DFT results

crystal	symmetry	system	method	remark	lattice thermal conductivity at 300 K (1e17 defects/cm³) [W/(m K)]	lattice thermal conductivity at 300 K (1e18 defects/cm³) [W/(m K)]	lattice thermal conductivity at 300 K (1e19 defects/cm³) [W/(m K)]	lattice thermal conductivity at 300 K (1e20 defects/cm³) [W/(m K)]
4H-SiC	P63mc	Ta on C's site, 4H polytype, quasi-cubic (k) C site, charge +3, Ta relaxed off the site, like an interstitial beside a vacancy, no free-carrier scattering, averaged over directions	HSE06 (partly with r²SCAN force constants) + T-matrix and Boltzmann transport	the same calculation in r2SCAN missed its lab check on dopants that give free carriers; the defect's scattering is probably a little low; from a small supercell, whose images affect the defect strongly	461	404	255	96.3